DFT results

CoNi4 (space group I4/m), (110) surface, 11.6 Å film | HSE06 | calculated band gap Eg 0.00 eV
NbAu₂ intermetallic (space group P6/mmm) | WC | DOS near EF (about ±0.2 eV) 0.320 states/eV per atom | mean magnitude of the group velocity on the Fermi surface 6.039 10⁵ m/s